| crystal | symmetry | functional | remark | Pugh's ratio B/G | v$_{l}$ [km s⁻¹] | transverse sound velocity [km s⁻¹] | mean sound speed [km s⁻¹] | Debye temp. [K] | theoretical minimum κ$_{L}$ [W/m-K] |
|---|---|---|---|---|---|---|---|---|---|
| Al$_{8}$Cu$_{4}$Gd | I4/mmm, no. 139 | r2SCAN | metallic, and in good metals electrons carry most of the heat | 1.53 | 6.30 | 3.72 | 4.12 | 497 | 1.3 |